Simulation summary

formula & space group & functional & remark & result \\
\hline
tetragonal barium aluminum telluride (BaAl2Te4) & #125 & r2SCAN+rVV10 & - & mh* (ab plane) 0.86 m₀; hole effective mass along the c axis 0.73 m₀ \\
MgZn2Mn3O8 & P1 & HSE06 & - & calculated band gap 2.40 eV \\
(Br3)(AsF6) & P-1 & r2SCAN+rVV10 & - & distance between the nearest arsenic and fluorine atoms 1.72 angstrom; dNN(Br–Br) 2.30 angstrom \\
ScZnSn & P63/mmc & r2SCAN & - & number of electrons in occupied 5p states per Sn atom 3.6; Sn 5p-band center vs. EF (occupied states) -3.37 eV \\
Li6OsN4 & P42/nmc & r2SCAN & - & avg. Bader vol. (Li) 3.1 Å³; avg. Bader vol. (Os) 15.8 Å³; avg. Bader vol. (N) 18.3 Å³ \\
Mg2TaRh5B2 & P4/mbm & r2SCAN & - & ρλ along the worst axis 34.3 ×10⁻¹⁶ Ω m² \\
orthorhombic scandium iridium hydride (ScIrH3) & #63 & r2SCAN & - & DOS at EF 0.10 per eV per atom \\
trigonal strontium cerium iron oxide (Sr3CeFe2O9) & #164 & r2SCAN+U & - & magnetisation μ0M 0.47 T; Fermi-level spin polarization 100 % \\
tetragonal intermetallic Y4Rh3Cu & #123 & r2SCAN & - & unscreened plasma energy of the conduction electrons 4.75 eV; ħω of the lowest plasmon 10.35 eV; quasi-static Q_LSPR (−ε1/ε2) at 633 nm 0.43; αs (opaque sample) 40 %; visible light transmittance of a 10 nm film 43 %; width of the photon-energy range with hyperbolic dispersion 0.00 eV \\
cubic intermetallic Mn2TaGa & #225 & r2SCAN & - & imaginary part of the dielectric constant due to interband transitions at 3 eV 18; imaginary part of the dielectric constant due to interband transitions at 5 eV 12 \\
Ti2IrPd & P4/mmm & r2SCAN & - & imaginary part of the dielectric constant due to interband transitions at 0.5 eV 50; imaginary part of the dielectric constant due to interband transitions at 0.75 eV 38; imaginary part of the dielectric constant due to interband transitions at 1 eV 36; imaginary part of the dielectric constant due to interband transitions at 1.25 eV 31; imaginary part of the dielectric constant due to interband transitions at 1.5 eV 33; imaginary part of the dielectric constant due to interband transitions at 2 eV 21 \\
tetragonal ordered Hf0.5Zr0.5Zn & #123 & r2SCAN & - & average Bader charge of Hf 1.04 e; average Bader charge of Zr 1.11 e; average Bader charge of Zn -1.08 e \\
monoclinic intermetallic TiPd2Au2 & #11 & r2SCAN & - & average Bader charge of Ti 1.61 e; average Bader charge of Pd -0.36 e; average Bader charge of Au -0.45 e \\
Na4Ga3Si3O12Cl sodalite & - & r2SCAN & - & number of electrons in occupied 2p states per O atom 5.1; occupied O 2p band center relative to the valence band maximum -1.91 eV; number of electrons in occupied 3p states per Cl atom 5.8; occupied Cl 3p band center relative to the valence band maximum -0.55 eV \\
tetragonal cadmium beryllium telluride (CdBeTe2) & #122 & r2SCAN+rVV10 & - & ΔE(VB1–VB2) 0.00 eV \\
tetragonal EuCmV2O8 & #119 & HSE06 & - & calculated smallest direct band-gap energy Eg,dir 3.07 eV \\
rhombohedral K2RhTe3O12 & #166 & r2SCAN & - & distance between the nearest tellurium and oxygen atoms 1.89 angstrom; distance between the nearest rhodium and oxygen atoms 1.97 angstrom; distance between the nearest potassium and oxygen atoms 2.95 angstrom \\
triclinic IBrCl & #1 & HSE06 & - & calculated smallest direct band-gap energy Eg,dir 2.40 eV; calculated band gap including spin-orbit coupling 2.19 eV; calculated direct band gap with SOC 2.19 eV \\
I-copper(I) tetrathiomolybdate & - & r2SCAN+rVV10 shifted to the HSE06 gap & - & refractive index n (λ → ∞) 2.79; electronic dielectric constant 7.79; refractive index n (λ = 589 nm) 3.27; long-wavelength birefringence 0.311; birefringence value (Δn) at λ = 589 nm 0.462; photon energy hν at the 1 per micron onset of direct absorption 2.28 eV \\
Rb2AgCl7 & C2/m & r2SCAN+rVV10 shifted to the HSE06 gap & - & refractive index at 589 nm for light polarized nearly perpendicular to the ab plane 2.10; n (λ = 589 nm, E at 6° to a) 2.36; real part of the refractive index for E ∥ b at 589 nm 2.87 \\
triclinic C20H16Cl2N2O4Zn2 & #2 & HSE06 & - & calculated smallest direct band-gap energy Eg,dir 4.48 eV; calculated band gap including spin-orbit coupling 4.46 eV \\
monoclinic FeSi2O6 & #15 & r2SCAN+U+rVV10 & - & avg. Bader vol. (Fe) 6.9 Å³; avg. Bader vol. (Si) 2.7 Å³; avg. Bader vol. (O) 15.5 Å³ \\
monoclinic diphosphorus pentasulfide & #15 & HSE06 & - & calculated smallest direct band-gap energy Eg,dir 2.58 eV; calculated band gap including spin-orbit coupling 2.51 eV \\
monoclinic Na3AsF6 & #14 & r2SCAN shifted to the HSE06 gap & - & refractive index n (λ → ∞) 1.55; electronic dielectric constant 2.39; refractive index n (λ = 589 nm) 1.57; long-wavelength birefringence 0.006; birefringence value (Δn) at λ = 589 nm 0.006; Abbe number 35 \\
rhombohedral cesium actinium uranium oxide (Cs2AcU3O12) & #166 & r2SCAN & - & ρλ along the worst axis 137 ×10⁻¹⁶ Ω m²; transport spin polarisation -99 % \\
Ti2PSe2 & R-3m & r2SCAN+rVV10 & metallic, and in good metals electrons carry most of the heat & Pugh's ductility index (B/G) 1.58; longitudinal sound velocity vL 4.48 km s⁻¹; S-wave velocity VS 2.62 km s⁻¹; average sound velocity 2.91 km s⁻¹; Debye temperature TD 324 K; κph,min 0.76 W m⁻¹ K⁻¹ \\
Co3B & Pnma & r2SCAN & - & average Bader charge of Co 0.15 e; average Bader charge of B -0.45 e \\
rhombohedral intermetallic Ca3Rh8In & #160 & r2SCAN & - & ωp 4.14 eV; vF,rms 3.59 ×10⁵ m/s; figure of merit ρ0λ 11.0 ×10⁻¹⁶ Ω m²; minimum plasma energy ħω_p 3.91 eV; maximum Drude plasma frequency 4.26 eV; ρλ product along the best axis 10.5 ×10⁻¹⁶ Ω m² \\
monoclinic hafnium nickel sulfide (Hf4Ni2S) & #12 & r2SCAN & - & real part of the dielectric constant at a wavelength of 633 nm -1.2; optical dielectric constant (imaginary part, 633 nm) 19 \\
triclinic C14H14O4 & #2 & r2SCAN+rVV10 & - & mh* (2° from a) 2.9 m₀; hole effective mass at 3° from the normal to the ab plane 6.2 m₀ \\
orthorhombic lanthanum rhodium palladium germanide (La2RhPdGe4) & #38 & r2SCAN & - & mean imaginary dielectric constant ε₂ due to interband transitions at wavelengths of 800 to 2500 nm 25 \\
tetragonal intermetallic YIrGa4Al & #123 & r2SCAN & - & formation energy from the elements -0.58 eV atom⁻¹ \\